When Mn3Si (space group Pm-3n) is calculated with r2SCAN, the mass density is 6.28 g cm⁻³, the decomposition energy ΔE_d (compound minus competing phases) is 111 meV atom⁻¹, the atomisation energy per atom is 3.76 eV/atom and the density of states at the Fermi level is 0.64 per eV per atom. Experimentally, Mn3Si (cubic, Fm-3m) has a density of 6.6 g/cm³ (theoretical density).

We ran r2SCAN on CoTcO3 (space group R32) and found that its mass density is 6.42 g cm⁻³, its decomposition energy ΔE_d (compound minus competing phases) is 64 meV atom⁻¹ and its atomisation energy per atom is 5.30 eV/atom.

We ran r2SCAN on ScAlSiO5 (space group P-1) and found that its mass density is 3.46 g cm⁻³, its decomposition energy ΔE_d (compound minus competing phases) is 60 meV atom⁻¹ and its atomisation energy per atom is 6.65 eV/atom.

When Mn2ZrO4 (space group P4_122) is calculated with r2SCAN+U, the mass density is 4.92 g cm⁻³ and the decomposition energy ΔE_d (compound minus competing phases) is 25 meV atom⁻¹.

We ran r2SCAN+U on Fe3RuO6 (space group Ia-3) and found that its mass density is 5.73 g cm⁻³ and its decomposition energy ΔE_d (compound minus competing phases) is 77 meV atom⁻¹.

When SrCr3Ga5 (space group P4/nmm) is calculated with r2SCAN, the mass density is 6.10 g cm⁻³, the decomposition energy ΔE_d (compound minus competing phases) is 94 meV atom⁻¹, the atomisation energy per atom is 3.14 eV/atom and the density of states at the Fermi level is 0.34 per eV per atom.

When CaMgO2 (space group R-3m) is calculated with r2SCAN+rVV10, the mass density is 3.51 g cm⁻³, the decomposition energy ΔE_d (compound minus competing phases) is 92 meV atom⁻¹ and the atomisation energy per atom is 5.49 eV/atom.

When LaMnFeCrN4 (space group P2_1/c) is calculated with r2SCAN, the mass density is 6.06 g cm⁻³, the decomposition energy ΔE_d (compound minus competing phases) is 67 meV atom⁻¹, the atomisation energy per atom is 5.11 eV/atom and the density of states at the Fermi level is 0.10 per eV per atom.